LDA run on AgGaO2 in I-42d finished: average DOS within approximately ±0.4 eV of the Fermi level = 0.397 states/eV per atom
PBEsol run on V2Pd3 in P21/m finished: average DOS within approximately ±0.4 eV of the Fermi level = 1.252 states/eV per atom
v2-sregTM run on Sr2TiAlO6 in Fm-3m, La substituting for Sr, 1 in 8 finished: average DOS within approximately ±0.4 eV of the Fermi level = 0.397 states/eV per atom
r2SCAN+rVV10 run on Rh4CuAl3 in Pmmm, Li_Cu, 1-in-4 replacement finished: average DOS within approximately ±0.4 eV of the Fermi level = 0.360 states/eV per atom
HSEsol run on Mg2MoPd9 in P4/mmm, Zn_Mg, 1-in-8 replacement finished: average DOS within approximately ±0.4 eV of the Fermi level = 0.458 states/eV per atom
TASK run on Au4CuSn3 in P-6m2, Cu_Sn⁰ (site 2 of 2), 32-atom host supercell finished: average DOS within approximately ±0.4 eV of the Fermi level = 0.363 states/eV per atom
HISS run on LaAu2ZnAl2 in C2/m, Cd_Au, 1-in-8 replacement finished: average DOS within approximately ±0.4 eV of the Fermi level = 0.351 states/eV per atom
r2SCAN+SOC run on Pt7Cu in Fm-3m, Sb substituting for Pt (next to 2 Cu and 10 Pt), 1 in 28 finished: average DOS within approximately ±0.4 eV of the Fermi level = 0.961 states/eV per atom
r²SCAN run on ZrWN in P4/nmm, V_N⁰, 24-atom host supercell finished: average DOS within approximately ±0.4 eV of the Fermi level = 0.725 states/eV per atom
r2SCAN+rVV10 run on enargite-type Cu3SbS4, Co_Cu (site 1 of 2), 1-in-12 replacement finished: average DOS within approximately ±0.4 eV of the Fermi level = 0.420 states/eV per atom
PBEsol run on Hf4ZnGeC2 in P-6m2, Ti_Hf (site 2 of 2), 1-in-16 replacement finished: average DOS within approximately ±0.4 eV of the Fermi level = 0.439 states/eV per atom
HSE06 run on Fe6CoPtNi4 in Cm, neutral Fe vacancy (site 6 of 6), 36-atom cell (remark: doubtful: the cells may be in different spin or electronic states, so their differences needn't come from the stated change) finished: average DOS within approximately ±0.4 eV of the Fermi level = 0.345 states/eV per atom, DOS spin polarization near E_F = -37.14 %, cell spin magnetic moment = 68.27 Bohr magnetons, largest local magnetic moment (spin contribution) = 3.415 Bohr magnetons
LDA run on A15 Mo3Si in Pm-3n, Hf_Mo, with 16.7% hafnium finished: average DOS within approximately ±0.4 eV of the Fermi level = 0.457 states/eV per atom
AM05 run on YScAl4 in F-43m, Mg_Sc, 1-in-8 replacement finished: average DOS within approximately ±0.4 eV of the Fermi level = 0.547 states/eV per atom
r2SCAN+SOC run on Au2Cu3InSn6 in P-3m1, V_Cu⁰ (next to 2 Au and 6 Sn), 36-atom host supercell finished: average DOS within approximately ±0.4 eV of the Fermi level = 0.377 states/eV per atom
HSE06 run on LaYP2 in P4/mmm, Ba_Y, 1-in-8 replacement finished: average DOS within approximately ±0.4 eV of the Fermi level = 0.264 states/eV per atom